Computed values

Within r²SCAN-D4/SMD//B3LYP-D4 with no outer waters, the reaction [WO$_{4}$]²⁻ + C$_{6}$H$_{5}$NO$_{2}$ ⇌ [WO$_{3}$(C$_{6}$H$_{4}$NO$_{2}$)(OH)]²⁻ in aqueous solution (ligand, in any protonation state: picolinate) (remark: not checked against measurements, and ωB97M-V/SMD's mean absolute error on binding constants is 9.3 log units) is found to have a log10(K$_{eq}$) at T = 25 °C of 1.1.
the aqueous equilibrium [Hf(C6H4O2)(OH)2(H2O)2] + C6H6O2 ⇌ [Hf(C6H4O2)2(H2O)3] + H2O (ligand, in any protonation state: catecholate) was studied in PBE0-D3(BJ)/SMD//B3LYP-D4 with 12 explicit outer waters (remark: not checked against measurements, and ωB97M-V/SMD's mean absolute error on binding constants is 2.5 log units), where its log10(K$_{eq}$) at T = 25 °C equals 6.2.
Within LC-ωPBE-D3(BJ)/SMD//B3LYP-D4 with no outer waters, the reaction [WO$_{4}$]²⁻ + C$_{2}$H$_{4}$O$_{3}$ ⇌ [WO$_{2}$(C$_{2}$H$_{2}$O$_{3}$)(OH)$_{2}$]²⁻ in aqueous solution (ligand, in any protonation state: glycolate) (remark: not checked against measurements, and ωB97M-V/SMD's mean absolute error on binding constants is 9.3 log units) is found to have a log10(K$_{eq}$) at T = 25 °C of 5.3.